First-principles data

Task: estimate the r2SCAN+SOC result for the hafnium niobium molybdenum carbide Hf4NbMoC6 in C2/m, #12 (remark: doubtful: the cell and its end members may not have kept one structure).
Answer: alloy formation enthalpy from the P-3m1 parent compounds Hf2NbC3 and Hf2MoC3 2.107 meV/atom